1. Ca3TiO5 (P21/c, monoclinic), treated as non-magnetic: r2SCAN meta-GGA mean atomic volume 13.2 A^3/atom
2. NdCo2In(001) surface (Pmma, orthorhombic): r2SCAN meta-GGA E_surf 0.72 J/m^2